{"compound": "zinc-blende GeSi", "space_group": "F-43m, #216", "system": "Co_Si defect, an ordered alloy, charge -2, spin 3/2, about Td symmetry, nucleus: Ge with 1 Co at 2.36 Å and 3 Si at 2.39 Å, 2.36 Å from the atom with the most spin, mean of 4 alike", "method": "DD-PBE0 on HSE06 geometries", "remark": "the isotropic part lacks core polarization", "isotropic ⁷³Ge hyperfine coupling a [MHz]": -9.41, "axial ⁷³Ge hyperfine coupling b (A∥ = a + 2b) [MHz]": -0.74}
{"compound": "diamond-cubic germanium", "system": "S_Ge-V_Ge pair, at the measured lattice, charge +1, spin 1/2, about Cs symmetry, nucleus: Ge with 3 Ge at 2.47 to 2.54 Å, 3.52 Å from the atom with the most spin, mean of 2 alike", "method": "DD-PBE0 on HSE06 geometries", "remark": "probably depends on the cell's size; sensitive to the k-mesh; the isotropic part lacks core polarization", "isotropic ⁷³Ge hyperfine coupling a [MHz]": -31.3, "axial ⁷³Ge hyperfine coupling b (A∥ = a + 2b) [MHz]": -1.84}
{"compound": "α-quartz germanium oxide", "system": "Al_Ge-P_Ge pair, charge +1, spin 1/2, about C1 symmetry, nucleus: Ge with 4 O at 1.73 to 1.75 Å, 3.99 Å from the atom with the most spin", "method": "PBEsol on HSE06 geometries", "remark": "HSE06, which gave the structure, may spread the hole too far; the isotropic part lacks core polarization", "isotropic ⁷³Ge hyperfine coupling a [MHz]": 5.17, "axial ⁷³Ge hyperfine coupling b (A∥ = a + 2b) [MHz]": -0.09}